DFT results

1. ligand redistribution ReCl5(g) + AlH(CH3)2(g) → ReHCl4(g) + Al(CH3)2Cl(g): collision theory for hard spheres 5 Å across (remark: not checked against measurements; no saddle was found, and the real rate may be far lower) upper limit to log₁₀ k at 100 °C (high-pressure limit, k in cm³ molecule⁻¹ s⁻¹) -9.5, upper limit to log₁₀ k at 200 °C (high-pressure limit, k in cm³ molecule⁻¹ s⁻¹) -9.5, upper limit to log₁₀ k at 300 °C (high-pressure limit, k in cm³ molecule⁻¹ s⁻¹) -9.4, upper limit to log₁₀ k at 400 °C (high-pressure limit, k in cm³ molecule⁻¹ s⁻¹) -9.4
2. ligand redistribution Sc(CH3)2Cl(g) + Al(CH3)3(g) → Sc(CH3)3(g) + Al(CH3)2Cl(g): collision-limit rate theory on PBE0-D3(BJ)//ωB97X-D3(BJ) (remark: not checked against measurements; no saddle was found, and the real rate may be far lower; the pair may be trapped as a complex) upper limit to log₁₀ k at 100 °C (high-pressure limit, k in cm³ molecule⁻¹ s⁻¹) -18.1, upper limit to log₁₀ k at 200 °C (high-pressure limit, k in cm³ molecule⁻¹ s⁻¹) -16.0, upper limit to log₁₀ k at 300 °C (high-pressure limit, k in cm³ molecule⁻¹ s⁻¹) -14.7, upper limit to log₁₀ k at 400 °C (high-pressure limit, k in cm³ molecule⁻¹ s⁻¹) -13.7
3. ligand redistribution Sc(C2H5)Cl2(g) + Zn(C2H5)2(g) → Sc(C2H5)2Cl(g) + Zn(C2H5)Cl(g): collision-limit rate theory on ωB97M-V//ωB97X-D3(BJ) (remark: not checked against measurements; no saddle was found, and the real rate may be far lower) upper limit to log₁₀ k at 100 °C (high-pressure limit, k in cm³ molecule⁻¹ s⁻¹) -18.4, upper limit to log₁₀ k at 200 °C (high-pressure limit, k in cm³ molecule⁻¹ s⁻¹) -16.5, upper limit to log₁₀ k at 300 °C (high-pressure limit, k in cm³ molecule⁻¹ s⁻¹) -15.3, upper limit to log₁₀ k at 400 °C (high-pressure limit, k in cm³ molecule⁻¹ s⁻¹) -14.5
4. the gas-phase protolysis Ga(CH3O)F2 + CH3OH → Ga(CH3O)2F + HF: collision-limit rate theory on ωB97M-V//ωB97X-D3(BJ) (remark: this method missed its lab check on rates; no saddle was found, and the real rate may be far lower) upper limit to log₁₀ k at 100 °C (high-pressure limit, k in cm³ molecule⁻¹ s⁻¹) -14.0, upper limit to log₁₀ k at 200 °C (high-pressure limit, k in cm³ molecule⁻¹ s⁻¹) -13.3, upper limit to log₁₀ k at 300 °C (high-pressure limit, k in cm³ molecule⁻¹ s⁻¹) -12.8, upper limit to log₁₀ k at 400 °C (high-pressure limit, k in cm³ molecule⁻¹ s⁻¹) -12.5
5. oxidative addition CoH(PF3)3(g) + SiH4(g) → CoH2(SiH3)(PF3)3(g): collision theory for hard spheres 5 Å across (remark: not checked against measurements; no saddle was found, and the real rate may be far lower; may be far slower at low pressure) upper limit to log₁₀ k at 100 °C (high-pressure limit, k in cm³ molecule⁻¹ s⁻¹) -9.4, upper limit to log₁₀ k at 200 °C (high-pressure limit, k in cm³ molecule⁻¹ s⁻¹) -9.3, upper limit to log₁₀ k at 300 °C (high-pressure limit, k in cm³ molecule⁻¹ s⁻¹) -9.3, upper limit to log₁₀ k at 400 °C (high-pressure limit, k in cm³ molecule⁻¹ s⁻¹) -9.3
6. the gas-phase protolysis TiH2CpCl + H2 → TiH3Cp + HCl: collision-limit rate theory on PBE0-D3(BJ)//ωB97X-D3(BJ) (remark: the same calculation in ωB97M-V missed its lab check on rates; no saddle was found, and the real rate may be far lower) upper limit to log₁₀ k at 100 °C (high-pressure limit, k in cm³ molecule⁻¹ s⁻¹) -36.4, upper limit to log₁₀ k at 200 °C (high-pressure limit, k in cm³ molecule⁻¹ s⁻¹) -30.3, upper limit to log₁₀ k at 300 °C (high-pressure limit, k in cm³ molecule⁻¹ s⁻¹) -26.3, upper limit to log₁₀ k at 400 °C (high-pressure limit, k in cm³ molecule⁻¹ s⁻¹) -23.5